Computed values

| Crystal | Space group | System | Functional | Result |
|---|---|---|---|---|
| tetragonal LaYRu2Si2 | P4mm | Gd replacing Y (Gd(Y)), on 1 of 4 sublattice sites | GGA-PBEsol | a-axis lattice constant 4.187 Å; lattice parameter c 6.790 Å; ⟨d_NN⟩ (dopant site, 10-fold coordination) 3.095 Å; change in average atomic volume 0.182 % |
| SrGeSe3 | C2/m | - | r²SCAN | a-axis lattice constant 12.35 Å; lattice parameter b 9.468 Å; lattice parameter c 4.845 Å |
| trigonal Ti2SnO6 | P-31m | - | HSE | a-axis lattice constant 4.996 Å; lattice parameter c 4.440 Å; density ρ 5.370 g/cm³; average nearest-neighbor distance 1.958 Å; minimum atomic pair distance r_min 1.943 Å |
| orthorhombic Sc4PtAu3 | Pmmm | - | r²SCAN | a-axis lattice constant 3.366 Å; lattice parameter b 4.750 Å; lattice parameter c 9.481 Å |